Simulation summary

* bismuth magnesium oxide (Bi2MgO4) (C2/m, #12): r²SCAN (remark: no self-trapped carrier was found) energy gain on self-trapping of an excess electron 0.00 eV
* calcium zinc oxide (Ca5ZnO6) (C2, #5): r²SCAN+rVV10 energy gain on self-trapping of an excess electron 0.56 eV, electron polaron level below the CBM 2.10 eV